At the RPBE level, Zn at the Σ9 (221)[1-10] symmetric tilt grain boundary in fcc Cu (solute coverage 1.3 atoms/nm²) (remark: the same calculation in r2SCAN missed its lab check) shows a lowest segregation energy E_seg,min with respect to the most stable solute site in bulk Cu (negative if bound) of -0.05 eV.